Computed values

crystal  space group  case  method  remark  result
ScBiO4  P2/c  -  r2SCAN  -  theoretical V(dE_g/dV) -5.38 eV; bandgap shift per unit pressure 35.8 meV per GPa; theoretical volume deformation potential of the minimum direct band gap -5.00 eV
Sn4Zr5  P6_3/mcm  -  a learned potential, on slabs that it relaxed and DFT didn't  -  ⟨γ⟩_Wulff (MLIP-relaxed slabs, not DFT-relaxed) 1.66 J m-2; area fraction of the dominant facet family in the Wulff shape (MLIP-relaxed slabs, no DFT relaxation) 46 %; flatness of the equilibrium crystal shape from slabs relaxed with a machine-learning potential rather than DFT 1.08; elongation of the equilibrium crystal shape from slabs relaxed with a machine-learned potential rather than DFT 1; equilibrium morphology sphericity (slabs optimised by ML potential, not by DFT) 0.96
AuNi4Sc  F-43m  (110) face  r2SCAN  -  surface formation energy 2.0 J m-2
AlFeMn  P4/nmm  -  r2SCAN  -  bulk modulus B 107 GPa
BaSb2O6  P-31m  -  HSE06  -  theoretical direct band gap 5.01 eV; ρ_calc 5.58 g/cm^3
orthorhombic InLaO3  -  neutral oxygen-site vacancy (V_O)  HSE06  -  total magnetic moment change ΔM upon vacancy formation 0.00 μ_B
YbSr11Ba24O36  Pmm2  -  r2SCAN  -  E_f -2.8 eV atom⁻¹
BaBF5  Pmn2_1  -  r2SCAN  -  ρ_calc 4.25 g/cm^3; formation energy with respect to competing phases -5 meV/atom; atomisation energy per atom 5.46 eV atom⁻¹
FeCo5Al4  P4/mmm  (110) surface  the study of adsorption in BEEF-vdW (on RPBE's structures)  -  BEEF-vdW error estimate for E_ads(H) 0.09 eV; BEEF-vdW uncertainty in the adsorption energy of CH3 0.15 eV; σ_BEEF-vdW(ΔE_ads(H) − ΔE_ads(CH3)) 0.08 eV
brownmillerite In2Sr2O5  -  sodium incorporated on the strontium sublattice (Na_Sr)  the study of a defect (r2SCAN, along one configuration coordinate)  -  Huang–Rhys parameter S of the defect center 18.6; room-temperature spectral width of the acceptor emission 0.535 eV
ordered Sc1.5Ga0.5N  P6_3/mmc  (10-10) face  LDA  -  WF 3.2 eV
Ba16CaMn7I48  P-1  -  r2SCAN+U+rVV10  -  E_f -1.7 eV atom⁻¹
VCu3Si8P12  P1  -  r2SCAN  -  volume per atom 18 Å^3/atom
HgMg2Te3  Cc  -  the study of doping limits (r2SCAN+rVV10, against HSE06's band edges)  -  upper limit of the Fermi level under n-type doping, measured down from the CBM 0.30 eV; p-type doping limit above the VBM 0.24 eV
MgHg2S3  Imm2  -  r2SCAN+rVV10  -  ρ_calc 5.90 g/cm^3; formation energy with respect to competing phases 54 meV/atom; atomisation energy per atom 2.76 eV atom⁻¹
BiNiHo  F-43m  -  r2SCANh  4f levels left out  theoretical direct band gap 1.32 eV; theoretical electronic band gap Eg with SOC included 0.50 eV